| Compound | Symmetry | Case | Method | Result |
|---|---|---|---|---|
| NbV3Hf2N6 | P-6m2 | - | r2SCAN | density ρ 9.579 g cm⁻³; average nearest-neighbour interatomic distance 2.137 angstrom; lattice constant a 2.929 angstrom; length of lattice vector c 16.02 angstrom; average distance from the V site to its 6 nearest neighbors 2.103 angstrom |
| zinc-blende GaN | F-43m | -0.8% biaxial strain in the (001) plane | GFN1-xTB (tight binding) | strain-induced change in total energy 0.779 meV atom⁻¹; direction-averaged in-plane stress σip (positive for tension) -1.210 GPa |
| In2GaAlAs4 | R3m | - | PBE0+SOC | calculated Eg^dir 1.272 eV |
| TiRuAl4 | Amm2 | - | r2SCAN | E_form -0.5 eV/atom |